DFT results

Formula  Symmetry  Functional  Result
BaZnGa₂Al  I4̄m2, no. 119  PBEsol  c33 93.26 GPa; c44 54.33 GPa; intraband plasma frequency ω_p (isotropic average) 4.663 eV; ω_p (basal plane) 4.909 eV; Drude plasma energy ħω_p along the c axis 4.127 eV; ρ_0λ averaged over transport directions 17.23 10⁻¹⁶ Ω m²
AuCu5Al2  I4/mmm  PBEsol  c33 182.9 GPa; c44 78.61 GPa; Voigt-Reuss-Hill Poisson ratio ν_VRH 0.357; longitudinal wave velocity of the polycrystalline aggregate 4.880 km/s; polycrystalline transverse sound velocity 2.304 km/s; Debye temperature from elastic constants 329.8 K
MgTiTeO6  P312  PBEsol  c33 149.3 GPa; c44 48.29 GPa; Voigt-Reuss-Hill Poisson ratio ν_VRH 0.286; longitudinal wave velocity of the polycrystalline aggregate 6.473 km/s; polycrystalline transverse sound velocity 3.545 km/s; Debye temperature from elastic constants 525.6 K
Ti₃Se₂  I4/mmm, no. 139  BEEF-vdW  c33 30.80 GPa; c44 12.30 GPa; Voigt-Reuss-Hill Poisson ratio ν_VRH 0.208
LuScCS  R3m, no. 160  PBEsol  c33 235.9 GPa; c44 99.71 GPa; intraband plasma frequency ω_p (isotropic average) 1.788 eV; ω_p (basal plane) 1.869 eV; Drude plasma energy ħω_p along the c axis 1.612 eV; ρ_0λ averaged over transport directions 83.44 10⁻¹⁶ Ω m²
LuC₈  P6/mmm, no. 191  PBEsol  c33 181.7 GPa; c44 22.77 GPa; Voigt-Reuss-Hill Poisson ratio ν_VRH 0.258
RhAl₃  P4/nmm, no. 129  PBEsol  c33 151.1 GPa; c44 46.54 GPa; Voigt-Reuss-Hill Poisson ratio ν_VRH 0.317; longitudinal wave velocity of the polycrystalline aggregate 5.968 km/s; polycrystalline transverse sound velocity 3.088 km/s; Debye temperature from elastic constants 417.8 K
TlGeGaF₆  P3, no. 143  PBEsol  c33 17.22 GPa; c44 10.47 GPa; Voigt-Reuss-Hill Poisson ratio ν_VRH 0.306; longitudinal wave velocity of the polycrystalline aggregate 2.583 km/s; polycrystalline transverse sound velocity 1.366 km/s; Debye temperature from elastic constants 176.6 K
LaCu₂Zn₂B  P4/mmm, no. 123  PBEsol  c33 173.7 GPa; c44 60.16 GPa; intraband plasma frequency ω_p (isotropic average) 3.838 eV; ω_p (basal plane) 4.237 eV; ρ_0λ averaged over transport directions 14.40 10⁻¹⁶ Ω m²; basal-plane ρλ 12.12 10⁻¹⁶ Ω m²
Ta₂NbSb  P4₂/mmc, no. 131  PBEsol  c33 354.9 GPa; c44 73.03 GPa; Voigt-Reuss-Hill Poisson ratio ν_VRH 0.300; longitudinal wave velocity of the polycrystalline aggregate 4.895 km/s; polycrystalline transverse sound velocity 2.618 km/s; Debye temperature from elastic constants 332.4 K
BaScSb  P4/nmm, no. 129  PBEsol  c33 21.01 GPa; c44 7.26 GPa; intraband plasma frequency ω_p (isotropic average) 1.779 eV; ω_p (basal plane) 1.879 eV; ρ_0λ averaged over transport directions 28.20 10⁻¹⁶ Ω m²; basal-plane ρλ 26.84 10⁻¹⁶ Ω m²
Hf₅ZrO₃  P31m, no. 157  PBEsol  c33 318.1 GPa; c44 113.5 GPa; Voigt-Reuss-Hill Poisson ratio ν_VRH 0.260; longitudinal wave velocity of the polycrystalline aggregate 5.115 km/s; polycrystalline transverse sound velocity 2.913 km/s; Debye temperature from elastic constants 389.6 K
TaMo3Se7Te  P3m1  rVV10  c33 56.55 GPa; c44 12.45 GPa; Voigt-Reuss-Hill Poisson ratio ν_VRH 0.255
LiBaAs  P6̄m2, no. 187  PBEsol  c33 80.58 GPa; c44 18.23 GPa; Voigt-Reuss-Hill Poisson ratio ν_VRH 0.232; longitudinal wave velocity of the polycrystalline aggregate 3.892 km/s; polycrystalline transverse sound velocity 2.300 km/s; Debye temperature from elastic constants 255.5 K
SrZnNBr  R3̄m, no. 166  PBEsol  c33 126.0 GPa; c44 13.95 GPa; Voigt-Reuss-Hill Poisson ratio ν_VRH 0.406; longitudinal wave velocity of the polycrystalline aggregate 3.932 km/s; polycrystalline transverse sound velocity 1.560 km/s; Debye temperature from elastic constants 199.8 K
ZrV₅C₆  P4/mmm, no. 123  PBEsol  c33 631.8 GPa; c44 174.3 GPa; Voigt-Reuss-Hill Poisson ratio ν_VRH 0.225; longitudinal wave velocity of the polycrystalline aggregate 9.521 km/s; polycrystalline transverse sound velocity 5.669 km/s; Debye temperature from elastic constants 883.3 K
WNi₆Sn  P4/mmm, no. 123  PBEsol  c33 288.7 GPa; c44 92.92 GPa; Voigt-Reuss-Hill Poisson ratio ν_VRH 0.329; longitudinal wave velocity of the polycrystalline aggregate 5.404 km/s; polycrystalline transverse sound velocity 2.729 km/s; Debye temperature from elastic constants 397.7 K
TiNbSi2As2  P4mm  PBEsol  c33 311.6 GPa; c44 102.2 GPa; Voigt-Reuss-Hill Poisson ratio ν_VRH 0.205; longitudinal wave velocity of the polycrystalline aggregate 6.988 km/s; polycrystalline transverse sound velocity 4.258 km/s; Debye temperature from elastic constants 560.7 K
MgCaTe₂  P4/mmm, no. 123  vdW-DF3-opt1  c33 96.46 GPa; c44 22.05 GPa; Voigt-Reuss-Hill Poisson ratio ν_VRH 0.240; longitudinal wave velocity of the polycrystalline aggregate 4.226 km/s; polycrystalline transverse sound velocity 2.473 km/s; Debye temperature from elastic constants 266.7 K
SrMg₂P₂O₈  P3̄, no. 147  PBEsol  c33 117.2 GPa; c44 25.50 GPa; Voigt-Reuss-Hill Poisson ratio ν_VRH 0.345; longitudinal wave velocity of the polycrystalline aggregate 6.347 km/s; polycrystalline transverse sound velocity 3.086 km/s; Debye temperature from elastic constants 425.2 K
Ti3Ru3BP2  P-62m  PBEsol  c33 301.4 GPa; c44 141.6 GPa; Voigt-Reuss-Hill Poisson ratio ν_VRH 0.285; longitudinal wave velocity of the polycrystalline aggregate 7.323 km/s; polycrystalline transverse sound velocity 4.016 km/s; Debye temperature from elastic constants 571.8 K
HfSc₂Ru₃  P4/mmm, no. 123  PBEsol  c33 306.4 GPa; c44 61.40 GPa; intraband plasma frequency ω_p (isotropic average) 6.509 eV; ω_p (basal plane) 6.587 eV; Drude plasma energy ħω_p along the c axis 6.349 eV; ρ_0λ averaged over transport directions 8.289 10⁻¹⁶ Ω m²
Sc₂SeTe₂  R3̄m, no. 166  optPBE-vdW  c33 34.91 GPa; c44 10.36 GPa; Voigt-Reuss-Hill Poisson ratio ν_VRH 0.228
YScCS  P6₃mc, no. 186  PBEsol  c33 256.0 GPa; c44 85.29 GPa; Voigt-Reuss-Hill Poisson ratio ν_VRH 0.222; longitudinal wave velocity of the polycrystalline aggregate 7.254 km/s; polycrystalline transverse sound velocity 4.336 km/s; Debye temperature from elastic constants 558.8 K
Zr₂CoAs₄  P4̄m2, no. 115  PBEsol  c33 176.2 GPa; c44 61.85 GPa; Voigt-Reuss-Hill Poisson ratio ν_VRH 0.334; longitudinal wave velocity of the polycrystalline aggregate 5.176 km/s; polycrystalline transverse sound velocity 2.584 km/s; Debye temperature from elastic constants 332.6 K
K₂Na₂SeTe  P4mm, no. 99  PBEsol  c33 33.29 GPa; c44 10.37 GPa; Voigt-Reuss-Hill Poisson ratio ν_VRH 0.265; longitudinal wave velocity of the polycrystalline aggregate 3.420 km/s; polycrystalline transverse sound velocity 1.934 km/s; Debye temperature from elastic constants 203.4 K
Hf₂Ti₂Ru  R3̄m, no. 166  HISS  c33 330.3 GPa; c44 98.66 GPa; Voigt-Reuss-Hill Poisson ratio ν_VRH 0.231; longitudinal wave velocity of the polycrystalline aggregate 5.361 km/s; polycrystalline transverse sound velocity 3.169 km/s; Debye temperature from elastic constants 398.9 K
Ti₃S₂Se₄  P3m1, no. 156  rVV10  c33 44.01 GPa; c44 12.25 GPa; Voigt-Reuss-Hill Poisson ratio ν_VRH 0.247
ZnZrO₃  R3̄, no. 148  PBEsol  c33 215.5 GPa; c44 27.50 GPa; Voigt-Reuss-Hill Poisson ratio ν_VRH 0.391; longitudinal wave velocity of the polycrystalline aggregate 6.076 km/s; polycrystalline transverse sound velocity 2.568 km/s; Debye temperature from elastic constants 382.6 K
Sc₂HfWO  P4/mmm, no. 123  PBEsol  c33 225.8 GPa; c44 101.4 GPa; Voigt-Reuss-Hill Poisson ratio ν_VRH 0.287; longitudinal wave velocity of the polycrystalline aggregate 5.122 km/s; polycrystalline transverse sound velocity 2.800 km/s; Debye temperature from elastic constants 367.9 K
Ba2Zn2SiPb  P-6m2  HSE06  c33 53.23 GPa; c44 26.93 GPa; Voigt-Reuss-Hill Poisson ratio ν_VRH 0.226; longitudinal wave velocity of the polycrystalline aggregate 3.561 km/s; polycrystalline transverse sound velocity 2.119 km/s; Debye temperature from elastic constants 224.1 K
LaZnGa  P4/nmm, no. 129  PBEsol  c33 92.51 GPa; c44 25.69 GPa; intraband plasma frequency ω_p (isotropic average) 3.299 eV; ω_p (basal plane) 3.804 eV; Drude plasma energy ħω_p along the c axis 1.925 eV; ρ_0λ averaged over transport directions 19.64 10⁻¹⁶ Ω m²